| crystal | case | theory | quadrupole coupling eQVzz/h of ²⁷Al [MHz] | net spin on the atom (in its Voronoi cell) [electrons] |
|---|---|---|---|---|
| wurtzite AlN | gold replacing aluminum (Au<sub>Al</sub>), charge 0, spin 1, about C1 symmetry, nucleus: Al with 4 N at 1.88 to 1.90 Å, 3.12 Å from the atom with the most spin | r2SCAN on HSE06 geometries | 3.11 | 0.001 |